[r²SCAN] Mg-doped, O-deficient tetragonal ZrO2 (P42/nmc) with Mg on 3.12% of cation sites and compensating vacancies on 1.56% of O sites, lattice-matched to the polar phase's (111) plane under +2% biaxial strain, own minimum-energy orientation, cation disorder from a single Zr31MgO63 SQS (remark: the same calculation in r2SCAN+rVV10 missed its lab check; the tetragonal cell is distorted, and is tetragonal only on average): mean static k value at fixed strain = 39.1, static permittivity normal to the film at fixed strain, with its fourfold axis at about 55° to the film's normal = 29.5, ε_min^S (static, smallest principal value) = 19.9, intermediate principal static κ at fixed strain = 38.3, highest principal component of the static clamped-strain permittivity = 59.2
[LDA] perovskite compound SrSnO3, (001) film, -1% epitaxial strain, P21/m phase, pseudocubic a ≤ b, monodomain, at constant strain and T = 0 K (remark: not checked against measurements): isotropic average of the static dielectric tensor = 15.5, zero-frequency dielectric constant for E ⊥ film plane = 16.1, static εr (E ∥ a) = 14.6, εb(0) = 15.8, static k value in the c direction = 16.2